First-principles data

[r2SCAN+rVV10 with HSE06 band edges] single-layer ZrSe₂ contacted by IrO₂(110) (remark: this method failed a lab check: a barrier's change between two contacts, against spectra): electron barrier = 0.674 eV, hole barrier = 0.368 eV
[r2SCAN+rVV10] TiCoSb(110) grown on InGaO₃(112̄0): work of separation = 2.17 J/m², shortest distance across = 1.87 Å, interface dipole = 0.330 eV
[r2SCAN+rVV10] LiAlGe(110) grown on Ge(110): work of separation = 2.17 J/m², shortest distance across = 2.50 Å, interface dipole = -0.851 eV
[r2SCAN+rVV10] CaZnF₄(101) grown on YCuS₂(100): work of separation = 1.25 J/m², shortest distance across = 2.08 Å, interface dipole = -0.815 eV
[r2SCAN+rVV10] CoSn(0001) grown on InGaSb₂(100) [zincblende (110)]: shortest distance across = 2.32 Å, interface dipole = 0.197 eV
[r2SCAN+rVV10] Fm-3m Ca(110) on P-4m2 InGaP2(112) [zincblende (110)] (remark: this method failed a lab check: work of separation): work of separation = 2.19 J/m²
[r2SCAN+rVV10] SnO2-ended BaSnO₃(001)/Pb(001) interface (remark: this method failed a lab check: a work of adhesion's change between two substrates): work of separation = 0.960 J/m², work of adhesion (at most twice the metal's surface energy) = 0.933 J/m², contact angle = 0 degrees
[HSE06 + spin-orbit coupling] GaP₁₋ₓSbₓ (x = 0.25)/GaP heterojunction on GaP₀.₇₅Sb₀.₂₅(001): hole barrier from the first layer into the second = 0.396 eV, calculated first layer's gap = 1.57 eV, calculated second layer's gap = 1.74 eV
[r2SCAN+rVV10 with HSE06 band edges] CdAs₂O₆(101̄1)/Rb₂O(110) heterojunction, fit 2: valence offset (film less substrate) = -3.51 eV, conduction offset (film less substrate) = -2.04 eV
[r2SCAN+rVV10] NbAs(101) grown on YInO₃(112̄0): shortest distance across = 1.79 Å, interface dipole = 1.02 eV
[r2SCAN+rVV10 with HSE06 band edges] F-43m ThNiSn(110) on I-42d CuGaSe2(110): valence offset (film less substrate) = 0.639 eV, conduction offset (film less substrate) = -0.493 eV
[r2SCAN+rVV10 with HSE06 band edges] Li₂O(110)/Pt(111) interface: electron barrier = 4.27 eV
[r2SCAN+rVV10 with HSE06 band edges] HfSSe on MoSeTe (remark: unreliable, as it has next to no gap): electron barrier from the lower sheet into the upper = -1.28 eV
[r2SCAN+rVV10 with HSE06 band edges] single-layer GeSe contacted by Os(0001) (remark: the sheet didn't stay whole; this method failed a lab check: a barrier's change between two contacts, against spectra): electron barrier = 0.840 eV, hole barrier = 1.03 eV
[r2SCAN+rVV10] AlGaAs₂(001) [zincblende (100)] grown on SiO₂(001) [I4̄2d]: work of separation = 0.740 J/m², shortest distance across = 1.80 Å, interface dipole = -1.72 eV
[r2SCAN+rVV10] Pnnm CuSe2(010) on P63/mmc MoS2(0001) (remark: this method failed a lab check: work of separation): work of separation = 0.292 J/m²